[r2SCAN] K2VS2F (space group P2/m), temperature: 300 (remark: without scattering by spins): max. principal κ_L (300 K, BTE, r2SCAN) = 1.57 W m-1 K-1, r2SCAN-BTE orientationally averaged lattice thermal conductivity at 300 K in the isotopically pure limit = 0.79 W m-1 K-1, r2SCAN phonon thermal conductivity in the a direction at 300 K from Boltzmann transport theory = 0.38 W m-1 K-1, b-axis lattice thermal conductivity at 300 K from the Boltzmann transport equation with r2SCAN = 1.57 W m-1 K-1, lattice thermal conductivity κ_L in the c direction at 300 K from the phonon BTE with the r2SCAN functional = 0.41 W m-1 K-1
[r2SCAN] Na2MgGeO4 (space group Pc) (remark: without LO-TO splitting): maximum zone-center phonon frequency (no LO-TO splitting) = 788 cm^-1
[r2SCAN] Na6CrF12 (space group P-1): density = 2.69 g/cm³, signed distance to the hull of all other phases (positive above) = 52 meV per atom, cohesion energy = 3.69 eV per atom
[r2SCAN] Tm4CuAg3Hg2 (space group Amm2) (remark: 4f moments left out): net magnetization = 0.00 μB/atom